crystal & symmetry & system & functional & min eig(P$_{ij}$), elastic dipole tensor, q = -1, E$_F$ − E$_{VBM}$ = 0 (positive for expansion) [eV] & intermediate principal value of the elastic dipole tensor (positive = expansive) for charge state -1, Fermi level at the VBM [eV] & maximum eigenvalue of the elastic dipole tensor P$_{ij}$ for q = -1 and E$_F$ = E$_{VBM}$ (positive = expansive) [eV] \\
\hline
diamond cubic Si & Fd-3m & C on Si's site next to Pt on Si's site, in its lowest form at each charge & r2SCAN & -24.7 & -18.0 & -7.1 \\